Computed values

r2SCAN meta-GGA run on Mg2TlSn2As5 in C2, (011) surface (remark: may be polar) finished: specific surface energy = 0.58 J m⁻²
r2SCAN meta-GGA run on Mo15N16 in Cm, (13-1) surface finished: specific surface energy = 2.31 J m⁻²
r2SCAN+rVV10 run on indium(I) chloride(310) slab in #221 (remark: perhaps lowered by a distortion) finished: specific surface energy = 0.19 J m⁻²
r2SCAN meta-GGA run on Ba2HfSnO6 in P4/mmm, (001) surface finished: specific surface energy = 1.18 J m⁻²
r2SCAN meta-GGA run on Zn4PSeSCl(110) slab in #82 finished: specific surface energy = 0.67 J m⁻²
r2SCAN meta-GGA run on ZrGa2Ge in I-4m2, (110) surface finished: specific surface energy = 1.06 J m⁻²
r2SCAN meta-GGA run on Ca7Zn8PdO16 in Pmn21, (021) surface (remark: may be polar) finished: specific surface energy = 1.10 J m⁻²
r2SCAN+rVV10 run on GaCuTeSe(011) slab in #24 finished: specific surface energy = 0.57 J m⁻²
r2SCAN meta-GGA run on (NH4)3KSn4F12 in P1, (101) surface finished: specific surface energy = 0.15 J m⁻²
r2SCAN meta-GGA run on nickeline (NiAs) in P63/mmc, (20-21) surface, no spin finished: specific surface energy = 0.91 J m⁻²
r2SCAN meta-GGA run on AgBa2Si3(011) slab in #70 finished: specific surface energy = 0.63 J m⁻²
r2SCAN meta-GGA run on Zr4BeSr23O32(001) slab in #8 finished: specific surface energy = 0.69 J m⁻²